DFT results

At the PBEsol level, Li2La2Ti3O10 (I4/mmm) (-0.75% biaxial strain in the (110) plane) shows a conduction-band effective mass of 0.58 m_0.
According to PBE, BaSrHf2O6 (P4/mmm) (+1.6% (001) biaxial strain, out-of-plane dimension fixed) has a conduction-band effective mass of 0.50 m_0.
According to PBE, Cs3BiSbBr9 (P3m1) ([1-100] axis strained uniaxially by -1.2%) has a conduction-band effective mass of 0.44 m_0.
According to LDA, HfZr3O8 (I-42m) has a conduction-band effective mass of 0.78 m_0.
At the revTPSS level, aluminium nitride (AlN) (P63/mmc) shows a conduction-band effective mass of 0.43 m_0.
According to GFN1-xTB (tight binding), 10H-carborundum (P3m1) (under 5 GPa) has a conduction-band effective mass of 0.60 m_0. Measurements on SiC (α, wurtzite, P63mc) at ambient pressure find an electron mass of 0.6 m_e.
According to PBE, Al5Sb3As2 (I-4m2) has a conduction-band effective mass of 0.11 m_0.
According to WC, InGaAl2O6 (Cm) (ε_biax = +1% in the (001) plane) has a conduction-band effective mass of 0.29 m_0.
According to PBE, MgZnO2 (P3m1) (ε_biax = +1.6% in the (0001) plane) has a conduction-band effective mass of 0.25 m_0.
According to PBEsol, Ca2TeO5 (C2/c) (on the lattice of Pb2TeO5) has a conduction-band effective mass of 0.44 m_0.
At the LAK level, SnGeSi2O8 (Immm) (-2% uniaxial strain along [100]) shows a conduction-band effective mass of 0.35 m_0.
According to r2SCAN, Mg2PCl (P-6m2) has a conduction-band effective mass of 0.32 m_0.
According to BLYP, Y3AlO6 (R3) has a conduction-band effective mass of 0.65 m_0.
At the PBEsol level, Pb2ZrSnO6 (I4mm) shows a conduction-band effective mass of 0.32 m_0.
According to PBEsol, perovskite RbMnF3 (Pm-3m) (-2% biaxial strain in the (001) plane) has a conduction-band effective mass of 0.47 m_0.
According to PBE+D3, rock-salt calcium monosulfide (ε_biax = +1.5% in the (001) plane) (remark: doubtful) has a conduction-band effective mass of 0.43 m_0.
At the PBEsol level, kalsilite (KAlSiO4) (P63) shows a conduction-band effective mass of 0.48 m_0.
According to GLLB-SC, Ca2PI (R-3m) ([11-20] axis strained uniaxially by +1.2%) (remark: doubtful) has a conduction-band effective mass of 0.49 m_0.
At the r2SCAN level, Ca2YInSe5 (Cmc21) shows a conduction-band effective mass of 0.42 m_0.
At the PBEsol level, HfZrS4 (P2/m) (ε_biax = +2% in the (100) plane) (remark: doubtful) shows a conduction-band effective mass of 0.65 m_0.
According to PBE, rock-salt magnesium monosulfide (Fm-3m) (ε_biax = +2% in the (001) plane) has a conduction-band effective mass of 0.35 m_0.
At the optB88-vdW level, LaLuAl2O6 (R3) (ε_biax = +1% in the (0001) plane) (remark: doubtful) shows a conduction-band effective mass of 0.56 m_0.
At the PBEsol level, Ag3AsSe3 (R3c) shows a conduction-band effective mass of 0.39 m_0.
According to PBE+D3(BJ), GaAlB2N4 (Pmm2) has a conduction-band effective mass of 0.46 m_0.
According to PBE+D3(BJ), WSeTe (P-6m2) (ε_biax = -0.75% in the (0001) plane) has a conduction-band effective mass of 0.38 m_0.
At the PW91 level, Ga3AlP4 (Amm2) (-1% biaxial strain in the (001) plane) shows a conduction-band effective mass of 0.27 m_0.
According to PBE+D3, Al4PSb3 (Pmm2) has a conduction-band effective mass of 0.19 m_0.
At the r2SCAN level, TiGe3O8 (C2/m) (ε_biax = +1% in the (010) plane) shows a conduction-band effective mass of 1.32 m_0.
At the PBE level, rhombohedral double perovskite Ba2BiTaO6 (uniaxially strained by +2% along [1-100], zero transverse strain) (remark: doubtful: the cells may differ in a second way, such as a distortion that only some of them made, so their differences needn't come from the stated change) shows a conduction-band effective mass of 0.49 m_0.
At the PBEsol level, HfZrTi2O8 (Cm) (remark: doubtful) shows a conduction-band effective mass of 2.25 m_0.
At the PBEsol level, SnGe3S2Se2 (Pm) ([010] axis strained uniaxially by -2.4%) (remark: doubtful) shows a conduction-band effective mass of 0.39 m_0.
At the r2SCAN+D3(BJ) level, MgSn5O6 (P4mm) (+1.5% (001) biaxial strain, out-of-plane dimension fixed) shows a conduction-band effective mass of 0.39 m_0.